A Mo atom (bonded to 6 C, and to Ga of the surface) of intact adsorbed Mo(CO)6 on bare GaN (10-10) substrate (1.01 nm⁻² coverage) was studied in PBEsol ΔSCF on r2SCAN+rVV10 geometries (remark: not checked against measurements; less sure for a transition metal in a compound), where its core-level Mo 3d5/2 binding-energy shift (relative to Mo bonded to 6 C in gaseous hexacarbonylmolybdenum) equals -0.96 eV.